Computed values

1. SnO2 (P42/mnm) with Pb on 6.25% of the Sn sites (1.7×10²¹ cm⁻³), periodic array of neutral dopants, at the undoped r2SCAN lattice, no spin-orbit coupling: LAK on r²SCAN geometries (remark: the same calculation in HSE06 missed its lab check) computed energy gap change due to doping, between the band edges of host character -0.192 eV